Q: What does r2SCAN give for NbNi6Ga (space group P-6m2, no. 187)?
A: The unscreened plasma energy of free electrons is 2.19 eV, the least unscreened plasma energy over polarisations is 1.79 eV, the lowest plasmon is 16.23 eV, the plasmonic quality −ε1/ε2 at 633 nm is 0.08, the sunlight absorbed by an opaque piece is 37 % and the daylight through a 10 nm film is 13 %.

Task: estimate the r2SCAN result for VIr2Pt (space group Ama2, no. 40).
Answer: unscreened plasma energy of free electrons 3.95 eV, least unscreened plasma energy over polarisations 3.61 eV, sunlight absorbed by an opaque piece 35 %, daylight through a 10 nm film 7 %, width of hyperbolic range 0.00 eV and mean interband ε2 from 800 to 2500 nm 54

Q: What does r2SCAN give for Ca5MgCu4 (space group C2/m, no. 12)?
A: The unscreened plasma energy of free electrons is 3.92 eV, the least unscreened plasma energy over polarisations is 3.31 eV, the lowest plasmon is 9.75 eV, the plasmonic quality −ε1/ε2 at 633 nm is 1.9, the sunlight absorbed by an opaque piece is 26 % and the daylight through a 10 nm film is 54 %.

Task: estimate the r2SCAN result for RhSb (space group P63/mmc, no. 194).
Answer: unscreened plasma energy of free electrons 6.36 eV, least unscreened plasma energy over polarisations 5.46 eV, lowest plasmon 17.50 eV, plasmonic quality −ε1/ε2 at 633 nm 0.36, sunlight absorbed by an opaque piece 39 % and daylight through a 10 nm film 36 %

Q: What does r2SCAN give for La2Zn5Al3 (space group P-4m2)?
A: The unscreened plasma energy of free electrons is 4.32 eV, the least unscreened plasma energy over polarisations is 3.93 eV, the lowest plasmon is 12.99 eV, the plasmonic quality −ε1/ε2 at 633 nm is 0.03, the sunlight absorbed by an opaque piece is 39 % and the daylight through a 10 nm film is 19 %.

Task: estimate the r2SCAN result for SrCuAg (space group I-4m2, no. 119).
Answer: unscreened plasma energy of free electrons 4.27 eV, least unscreened plasma energy over polarisations 3.82 eV, lowest plasmon 6.22 eV, plasmonic quality −ε1/ε2 at 633 nm 0.61, sunlight absorbed by an opaque piece 36 % and daylight through a 10 nm film 36 %

Task: estimate the r2SCAN result for La2YHfP4 (space group P2/m).
Answer: unscreened plasma energy of free electrons 3.77 eV, least unscreened plasma energy over polarisations 3.72 eV, lowest plasmon 1.02 eV, width of clear window above plasmon 0.17 eV, sunlight absorbed by an opaque piece 62 % and daylight through a 10 nm film 39 %

Task: estimate the r2SCAN result for RhCu3Al6 (space group P3m1, no. 156).
Answer: unscreened plasma energy of free electrons 5.18 eV, least unscreened plasma energy over polarisations 3.14 eV, lowest plasmon 16.81 eV, sunlight absorbed by an opaque piece 43 %, daylight through a 10 nm film 20 % and width of hyperbolic range 0.08 eV

Q: What does r2SCAN give for Ag12Al3Sn (space group P4/mmm, no. 123)?
A: The unscreened plasma energy of free electrons is 7.48 eV, the least unscreened plasma energy over polarisations is 7.06 eV, the plasmonic quality −ε1/ε2 at 633 nm is 2.0, the sunlight absorbed by an opaque piece is 19 %, the daylight through a 10 nm film is 38 % and the width of hyperbolic range is 0.00 eV.

Task: estimate the r2SCAN result for Ti6CN2 (space group P42/mnm, no. 136).
Answer: unscreened plasma energy of free electrons 3.38 eV, least unscreened plasma energy over polarisations 3.04 eV, lowest plasmon 13.45 eV, sunlight absorbed by an opaque piece 49 %, daylight through a 10 nm film 26 % and width of hyperbolic range 0.00 eV

Task: estimate the r2SCAN result for Zr2TiN2 (space group C2/m).
Answer: unscreened plasma energy of free electrons 3.28 eV, least unscreened plasma energy over polarisations 2.47 eV, lowest plasmon 14.93 eV, plasmonic quality −ε1/ε2 at 633 nm 0.01, sunlight absorbed by an opaque piece 44 % and daylight through a 10 nm film 28 %

Q: What does r2SCAN give for Y2Zn2Ga (space group Cmmm, no. 65)?
A: The unscreened plasma energy of free electrons is 4.52 eV, the least unscreened plasma energy over polarisations is 3.63 eV, the lowest plasmon is 13.39 eV, the plasmonic quality −ε1/ε2 at 633 nm is 0.03, the sunlight absorbed by an opaque piece is 43 % and the daylight through a 10 nm film is 32 %.

Task: estimate the r2SCAN result for Sr2MgAu3In4 (space group P-4m2, no. 115).
Answer: unscreened plasma energy of free electrons 5.52 eV, least unscreened plasma energy over polarisations 4.93 eV, lowest plasmon 10.79 eV, plasmonic quality −ε1/ε2 at 633 nm 0.67, sunlight absorbed by an opaque piece 33 % and daylight through a 10 nm film 39 %

Task: estimate the r2SCAN result for Sc6AuGa5 (space group Cmmm, no. 65).
Answer: unscreened plasma energy of free electrons 2.87 eV, least unscreened plasma energy over polarisations 2.50 eV, lowest plasmon 13.96 eV, sunlight absorbed by an opaque piece 44 %, daylight through a 10 nm film 22 % and width of hyperbolic range 0.00 eV

Q: What does r2SCAN give for SrRuRh2Ga4 (space group R-3m, no. 166)?
A: The unscreened plasma energy of free electrons is 3.58 eV, the least unscreened plasma energy over polarisations is 1.11 eV, the lowest plasmon is 14.92 eV, the sunlight absorbed by an opaque piece is 48 %, the daylight through a 10 nm film is 27 % and the width of hyperbolic range is 0.12 eV.

Task: estimate the r2SCAN result for MgTi3Ni4 (space group R-3m, no. 166).
Answer: unscreened plasma energy of free electrons 3.02 eV, least unscreened plasma energy over polarisations 2.47 eV, lowest plasmon 15.25 eV, sunlight absorbed by an opaque piece 44 %, daylight through a 10 nm film 27 % and width of hyperbolic range 0.00 eV